ZrPbS2Se2, free-standing 2D crystal | DFT (LDA) | electronic DOS in a window of about ±0.2 eV centered on the Fermi energy: 0.224 states/eV per atom
Sn (space group R-3) | DFT (LDA) | electronic DOS in a window of about ±0.2 eV centered on the Fermi energy: 0.208 states/eV per atom
BaSnO2Se (space group P4/mmm), on the lattice of BaSnO2S | DFT-r2SCAN (remark: doubtful) | electronic DOS in a window of about ±0.2 eV centered on the Fermi energy: 0.057 states/eV per atom
InGa2SbBi2 (space group P3m1, no. 156) | AM05 | electronic DOS in a window of about ±0.2 eV centered on the Fermi energy: 0.072 states/eV per atom
ScAlTe2H2 (space group Pmm2, no. 25) | DFT-PBEsol (remark: doubtful: the k-mesh, or the interpolation on it, may be too coarse) | electronic DOS in a window of about ±0.2 eV centered on the Fermi energy: 0.203 states/eV per atom
Li6CSe (space group P-6m2), at 9 GPa | r2SCAN+D3(BJ) | electronic DOS in a window of about ±0.2 eV centered on the Fermi energy: 0.091 states/eV per atom
Sr2RuSnO6 (space group C2/m, no. 12) | DFT-PBEsol | electronic DOS in a window of about ±0.2 eV centered on the Fermi energy: 0.488 states/eV per atom | near-EF spin polarization: -99.20 % | maximum site-projected spin moment: 1.371 Bohr magnetons
KSnO3 (space group P4mm, no. 99), +1.8% [100]/[001] shear strain | DFT-PBEsol | electronic DOS in a window of about ±0.2 eV centered on the Fermi energy: 0.958 states/eV per atom | strain energy per atom: 0.366 meV per atom | shear component of the stress tensor: 0.397 GPa